Crystal & Space group & System & Method & Result \\
\hline
H3OCl & R3m & - & HSE06+D3 & calculated band gap 6.9 eV \\
tetragonal ordered Zr$_{0.5}$Ti$_{0.5}$NiGe$_{2}$ & #99 & 5 GPa & r²SCAN & cell volume per atom 15 Å3/atom \\